First-principles data

compound	case	method	remark	result
Si(111), with one H on each top Si atom	F atom (bonded to Si of the surface) of reacted NF3 (split into F2N (on Si) and F (on Si)), coverage 0.87 per nm²	r2SCAN ΔSCF on r2SCAN+rVV10 geometries	other products may be lower	E$_{B}$(F 1s) (adsorbate-free surface E$_{vac}$ = 0, calibrated to one experimental line) 690.42 eV
adsorbate-free Ir (111) facet	F atom (bonded to Ir of the surface; one of 2 alike) of reacted XeF2 (split into Xe (on Ir) and 2 × F (on Ir)), areal coverage of 0.98 per square nanometer	PBEsol ΔSCF on r2SCAN+rVV10 geometries	its lab check passed, but had no case like this; other products may be lower	BE(F 1s) relative to the Fermi edge with single-line experimental calibration 682.05 eV